First-principles data

Crystal & System & Theory & Remark & d_min(S_ads-Zr_surf) [Å] & Largest Δr(S–H) upon adsorption [Å] \\
\hline
H2S adsorbed on bare ZrN(100) & coverage 0.73 per nm², intact & r2SCAN+rVV10 & the program warned about an electronic state; at best metastable, as a reacted form is lower in r2SCAN+rVV10 & 2.84 & 0.011 \\